First-principles data

3R-AlCuO₂ was studied in B3LYP, where its ΔEf equals -2.38 eV atom⁻¹.
Ag8GaAl2 [P21/m] was studied in r²SCAN, where its ΔEf equals -0.02 eV atom⁻¹.
Pt₂YGe [No. 62] was studied in r²SCAN, where its ΔEf equals -1.10 eV atom⁻¹.
Within HSEsol, Mg15HgTe8S8 [C2] is found to have a ΔEf of -1.20 eV atom⁻¹.
Within HSE, VK₃O₄ [No. 121] is found to have a ΔEf of -2.17 eV atom⁻¹.
Within r2SCAN+U, Ca8La8Mn7Fe8SiO48 [P1] is found to have a ΔEf of -2.75 eV atom⁻¹.
Cs8Sm7GaGe8Se32 [P1] was studied in HSEsol, where its ΔEf equals -1.25 eV atom⁻¹.
Within r²SCAN, Ga₂RhNiLa [No. 129] is found to have a ΔEf of -0.74 eV atom⁻¹.
Within r²SCAN, LiCd3 [P63/mmc] is found to have a ΔEf of -0.19 eV atom⁻¹.
Within r²SCAN, TaGaSr₂O₆ [No. 87] is found to have a ΔEf of -3.05 eV atom⁻¹.
Within r²SCAN, Nb₇TaGd₈O₃₂ [No. 5] is found to have a ΔEf of -3.42 eV atom⁻¹.
Within r2SCAN+U, Ti₅Pb₅O₁₄ [No. 1] is found to have a ΔEf of -2.43 eV atom⁻¹.